Simulation summary

BiIn$_3$S$_6$ (P2$_1$/m) by HSE => theoretical band gap 2.34 eV
Al$_6$Mo$_8$ReN$_{18}$ (Amm2) by r²SCAN => net magnetic moment 0.00 μB per atom
BeCdZn$_2$P$_8$ (C2) by HSE => theoretical least direct gap 2.15 eV, theoretical band gap with spin-orbit coupling 1.87 eV
Fe$_3$Pt(110) surface (Pm-3n) by r²SCAN => surface energy 2.28 J/m²
Mg$_7$Fe$_2$O$_9$ (Fm-3m), ion: O, by: vacancy, directions: 1 by r2SCAN+U (on a learned potential's structures, which DFT didn't relax again where its forces were small, with any size correction from that potential's own relaxations) (remark: here with no correction for the supercell's size) => migration barrier for O by vacancies along the easiest path 3.87 eV
TaCu3Po3Se (Cm) by r²SCAN => shear modulus 16 GPa, Young's modulus 43 GPa
Pb2(PO4)Cl (P21/c) by r²SCAN => bulk modulus 29 GPa
BaHgCd2ZnTe5 (P212121) by r2SCAN+rVV10 => density 6.23 g/cm³, cohesive energy 2.71 eV/atom